Computed values

Sc3Ni2Ga [No. 123] by PET-OMat-S (machine-learned potential) (remark: without LO-TO splitting) -> maximum zone-center phonon frequency (no LO-TO splitting) 258 cm^-1
BaScGeF [P4/nmm], -1% biaxial strain in the (110) plane by DFT-r2SCAN (remark: without LO-TO splitting) -> maximum zone-center phonon frequency (no LO-TO splitting) 261 cm^-1